{"compound": "BCl3 adsorbed on As-S dimer-terminated GaAs(100)-(2×2)", "system": "associative (non-dissociative) adsorption at 0.78 nm⁻²", "method": "r2SCAN+rVV10", "shortest bond from adsorbate B to surface As [Å]": 2.12, "largest change in B-Cl bond length on adsorption [Å]": 0.146}